Calculated properties

According to DFT-PBEsol, Zn3CdSeS2Te in Cm has an electron band mass of 0.10 m_0.
According to DFT-PBEsol, MgCd2ZnTe4 in P-42m has an electron band mass of 0.09 m_0.
According to TM, PbB2GeO6 in R-3 has an electron band mass of 0.56 m_0.
According to DFT-PBEsol, Cd2Mg2SeTe3 in R3m has an electron band mass of 0.12 m_0.
At the mBJ level, PbSnHfBa3O9 in P3m1 shows an electron band mass of 0.35 m_0.
According to DFT-r2SCAN, LiCNS in R3m has an electron band mass of 1.23 m_0.
At the HSE06+D3(BJ) level, SnCu2SiO6 in Pmm2 (remark: not the ground state) shows an electron band mass of 0.47 m_0.
At the mTASK level, ordered Cd0.2Mg0.8O in I-4m2 shows an electron band mass of 0.55 m_0.
According to mBJ, MgBaK2P2 in P-4m2 has an electron band mass of 0.29 m_0.
According to DFT-PBEsol, Ca2NaKCl2Br4 in Amm2 has an electron band mass of 0.36 m_0.
At the DFT-r2SCAN level, Cd3MgSe2Te2 in Cmm2 shows an electron band mass of 0.13 m_0.
At the rVV10 level, Al2Se2S in Cm shows an electron band mass of 0.23 m_0.
At the DFT-r2SCAN level, CuNiGe3O8 in Cm (remark: doubtful) shows an electron band mass of 5.15 m_0.
At the rVV10 level, Al3Ga3TeSe2S3 in P31m shows an electron band mass of 0.17 m_0.
According to BLYP, NaIrTe2 in R3m has an electron band mass of 0.23 m_0.
At the DFT (LDA) level, ZrMg2O4 in C2/m shows an electron band mass of 0.74 m_0.
At the TASK level, AlGaB2As4 in Cm (remark: doubtful) shows an electron band mass of 0.33 m_0.
At the r2SCAN+D4 level, Cd3ZnMg2O6 in P1 shows an electron band mass of 0.22 m_0.
According to DFT-PBEsol, ZnCdMg2SeS3 in Cm has an electron band mass of 0.19 m_0.
According to TM, Al2Sr3O6 in I4/mmm has an electron band mass of 0.57 m_0.
According to GFN1-xTB (tight binding), TiSi3C4 in P3m1 has an electron band mass of 1.77 m_0.
According to LDA+U, Y2VAsO8 in I-4m2 has an electron band mass of 2.11 m_0.
At the rVV10 level, Bi2Ca3Se6 in R-3m shows an electron band mass of 0.21 m_0.
According to TASK, Pb5CdSe3Te3 in P3m1 has an electron band mass of 0.21 m_0.
At the DFT-PBEsol level, AgIn2GaF6 in P-3m1 shows an electron band mass of 0.54 m_0.
At the DFT-PBEsol level, SnCdCs2Br6 in Fm-3m shows an electron band mass of 0.24 m_0.
According to DFT-PBEsol, BiZnS2Cl in C2/m (remark: doubtful) has an electron band mass of 0.47 m_0.
According to rVV10, BaBi2S4 in R-3m has an electron band mass of 0.29 m_0.
According to DFT (LDA), PdBaF6 in Fm-3m (remark: doubtful) has an electron band mass of 1.19 m_0.
According to DFT-PBEsol, Al4InPAs4 in R3m has an electron band mass of 0.34 m_0.
At the DFT (LDA) level, Sr3S2Se in P-3m1 shows an electron band mass of 0.36 m_0.
At the DFT-r2SCAN level, SnCoCl4F2 in P-1 (remark: doubtful) shows an electron band mass of 3.66 m_0.